DFT results

ordered Zr0.5Ti0.5Se2 in P2/m, #10 was studied in r2SCAN+D4, where its density equals 5.20 g/cm³ and its energy above competing phases equals 20 meV/atom.

Within DFT (r2SCAN), ScCoSi in P4/nmm is found to have a shear modulus of 81 GPa and a Young's modulus of 198 GPa.

YCuSi (yttrium copper silicide) in P63/mmc, #194 was studied in DFT (r2SCAN), where its bulk modulus equals 101 GPa.

Within DFT (r2SCAN), the (010) face of Hf2ZrN (hafnium zirconium nitride) in Cmmm, #65 is found to have a surface energy of 2.57 J/m2.